Compound	Space group	Case	Theory	Result
3R-TaS2	R3m	-3% uniaxial strain along [0001]	LAK	density of states within about 0.2 eV of the Fermi level 0.728 states/eV per atom; mean Fermi velocity 2.745 10⁵ m/s
trigonal SnGeSi	P3m1, No. 156	-1% equibiaxial strain in (0001)	LDA	density of states within about 0.2 eV of the Fermi level 0.050 states/eV per atom
ReB2-type RuB₂	-	+2% uniaxial deformation along [0001]	LDA	density of states within about 0.2 eV of the Fermi level 0.355 states/eV per atom; uniaxial stress, positive in tension 15.23 GPa
SrPt2GeAl	I-4m2	-	MS0	density of states within about 0.2 eV of the Fermi level 0.443 states/eV per atom
hexagonal LaIrZn	P6̄m2, No. 187	-	WC	density of states within about 0.2 eV of the Fermi level 0.466 states/eV per atom; mean Fermi velocity 4.240 10⁵ m/s
hexagonal YSi₂	-	+2.4% uniaxial deformation along [11̄00]	SCAN+rVV10	density of states within about 0.2 eV of the Fermi level 0.501 states/eV per atom; mean Fermi velocity 7.433 10⁵ m/s; uniaxial stress, positive in tension -2.506 GPa
TiV3In2C2	P3m1	-	optB88-vdW	density of states within about 0.2 eV of the Fermi level 0.743 states/eV per atom
rhombohedral Cu₃Se₂	R32, No. 155	-	GGA-PBEsol	density of states within about 0.2 eV of the Fermi level 0.809 states/eV per atom; shear modulus (Hill average) 22.95 GPa; Young's modulus (Hill average) 63.19 GPa; elastic constant C11 121.3 GPa; elastic constant C12 66.39 GPa; elastic constant C13 71.00 GPa
tetragonal Na₃O₄F	I4/mmm, No. 139	-	GGA-PBEsol	density of states within about 0.2 eV of the Fermi level 0.810 states/eV per atom; shear modulus (Hill average) 16.46 GPa; Young's modulus (Hill average) 43.50 GPa; elastic constant C11 69.04 GPa; elastic constant C12 33.71 GPa; elastic constant C13 23.55 GPa
Pd5ZnSe	P4/mmm	-	LDA	density of states within about 0.2 eV of the Fermi level 0.274 states/eV per atom
tetragonal Pd₇In	I4/mmm, No. 139	+3% uniaxial deformation along [100]	rev-vdW-DF2	density of states within about 0.2 eV of the Fermi level 1.276 states/eV per atom
trigonal In₃NAs₂	P3m1, No. 156	-	HSE06	density of states within about 0.2 eV of the Fermi level 0.079 states/eV per atom
tetragonal HfNbO₄	I4̄m2, No. 119	under an applied pressure of 8 GPa	GGA-PBEsol	density of states within about 0.2 eV of the Fermi level 0.687 states/eV per atom; Drude plasma energy (mean over directions) 2.530 eV; Drude plasma energy (in the basal plane) 2.942 eV; Drude plasma energy (along c) 1.374 eV; resistivity times mean free path, ρλ (mean over directions) 16.22 10⁻¹⁶ Ω m²; resistivity times mean free path, ρλ (in the basal plane) 12.53 10⁻¹⁶ Ω m²
TaNb3PN3	Cm	-	GGA-PBEsol	density of states within about 0.2 eV of the Fermi level 0.062 states/eV per atom
rhombohedral Cu₅Pb	R32, No. 155	-	r²SCAN	density of states within about 0.2 eV of the Fermi level 0.272 states/eV per atom
Ir4PdPt3	I4/mmm	-	r2SCAN+rVV10	density of states within about 0.2 eV of the Fermi level 1.265 states/eV per atom
orthorhombic PdNi₂AgSn₂	Cmmm, No. 65	+0.8% equibiaxial strain in (100)	r²SCAN	density of states within about 0.2 eV of the Fermi level 0.493 states/eV per atom; energy relative to the unstrained cell 1.015 meV/atom; mean in-plane stress, positive in tension 1.135 GPa
cubic Sc₂AgIn	Fm3̄m, No. 225	-	r2SCAN+SOC	density of states within about 0.2 eV of the Fermi level 0.739 states/eV per atom; mean Fermi velocity 2.781 10⁵ m/s
rhombohedral Sc₄Zn₃Si	R3̄m, No. 166	-	revTPSS	density of states within about 0.2 eV of the Fermi level 0.671 states/eV per atom
tetragonal NbPd₂Pt	P4/mmm, No. 123	-	HSE06	density of states within about 0.2 eV of the Fermi level 0.998 states/eV per atom; mean Fermi velocity 2.968 10⁵ m/s; shear modulus (Hill average) 73.59 GPa; Young's modulus (Hill average) 199.6 GPa; elastic constant C11 330.5 GPa; elastic constant C12 207.4 GPa
tetragonal CdZrZn₂	P4/mmm, No. 123	-	GGA-PBEsol	density of states within about 0.2 eV of the Fermi level 0.448 states/eV per atom; mean Fermi velocity 6.191 10⁵ m/s; shear modulus (Hill average) 39.80 GPa; Young's modulus (Hill average) 104.7 GPa; elastic constant C11 127.2 GPa; elastic constant C12 78.10 GPa
L12 PtPd3	Pm-3m	-3% biaxial strain in the (001) plane	optB86b-vdW	density of states within about 0.2 eV of the Fermi level 1.845 states/eV per atom; energy relative to the unstrained cell 18.09 meV/atom; mean in-plane stress, positive in tension -6.793 GPa
orthorhombic V₅Al	Cmmm, No. 65	-	r2SCAN+SOC	density of states within about 0.2 eV of the Fermi level 0.887 states/eV per atom
hexagonal ZrNiSi	P6₃mc, No. 186	-	AM05	density of states within about 0.2 eV of the Fermi level 0.261 states/eV per atom